First-principles data

Calculations on KOH·H$_{2}$O (Cm) with r²SCAN+rVV10 yield a volume of 10 Å³ per atom.
With DFT-PBEsol, we obtain for Hf5Pb3O (P63/mcm) a volume of 19 Å³ per atom.
Calculations on RhScH (P4/mmm) with DFT (r2SCAN) yield a density of 6.86 g/cm³, an energy above competing phases of 48 meV/atom, a cohesive energy of 4.71 eV/atom and a states at Fermi level of 0.27 per eV per atom.
With r²SCAN+rVV10, we obtain for NiK$_{2}$S$_{2}$ (Ibam) a density of 2.68 g/cm³, an energy above competing phases of 40 meV/atom and a cohesive energy of 3.58 eV/atom.
Calculations on Au$_{3}$AgO$_{6}$ (Pc) with r²SCAN+rVV10 yield a computed band gap of 0.8 eV.
With r²SCAN+rVV10, we obtain for Sr2CaCu2 (R-3m) (remark: the magnetic order is undecided) a largest atomic moment of 0.06 μB, a magnetisation of 0.01 T and a size of the spin polarisation at Fermi level of 0.0 %.
With hybrid DFT (HSE06), we obtain for chalcopyrite AlInAs$_{2}$ (I$\bar{4}$2d) a computed least direct gap of 1.64 eV.
Calculations on InLiSi$_{2}$O$_{6}$ pyroxene with DFT (r2SCAN) yield a density-of-states mass of the electrons of 0.47 mₑ, an electron mass in the lightest direction of 0.45 mₑ, an electron mass in the heaviest direction of 0.52 mₑ, an electrons' distance to the next band at their edge of 2.86 eV, a density-of-states mass of the holes of 7.50 mₑ and a hole mass in the lightest direction of 3.48 mₑ.
With perturbation theory (r²SCAN), we obtain for Mg$_{2}$Ba$_{2}$GeN$_{4}$ (Ibam) (temperature: 300, bands: hse06, carriers: electrons, doping: 19) an electronic permittivity, as AMSET was given it of 5.8.
Calculations on ThUOs4 (F-43m) with DFT (r2SCAN) yield a formation energy of -0.2 eV per atom.
Calculations on MgH$_{3}$SCl$_{3}$ (Pm) with DFT (r2SCAN) yield a volume of 16 Å³ per atom.
With r²SCAN, from the Fermi surface, we obtain for Ba3Pd2Bi2S (Cmcm) a mean plasma frequency of 2.16 eV.